Simulation summary

compound, space group, system, method, E_surf [J/m²]
Ca2Al2SiO7, P21, "(10-1) surface, ending in O over AlO", r²SCAN, 1.23
RbMnP2O7, P21/c, "(001) surface, ending in half a plane of O over O, Rb, P, PO, O, Mn2O6, O, PO, P, Rb, O and 2 O", r2SCAN+U, 0.33
D019 Ti3In, -, "(10-11) slab, outermost layer TiIn, subsurface 2 Ti", r²SCAN, 2.02
cubic Al1 Cr3, Pm-3n, "(100) slab, outermost layer a half-occupied layer of Cr, subsurface Cr2Al", r²SCAN, 1.81
NaCl-type NaH, -, "(110) slab, outermost layer a half-occupied layer of NaH, subsurface NaH", r²SCAN, 0.41
rhombohedral ordered Y2AgGa0.5Al0.5, R-3m, "(11-20) slab, outermost layer Y4Ag2GaAl, subsurface Y4Ag2GaAl", r²SCAN, 1.14
tetragonal Pt2 Sb2 Sr1, P4/nmm, "(100) slab, outermost layer Pt2 Sb2 Sr1, subsurface Pt2 Sb2 Sr1", r²SCAN, 0.60
trigonal Ba3 N8 O6 P6, P-3, "(11-21) slab, outermost layer N, subsurface P", r²SCAN, 0.95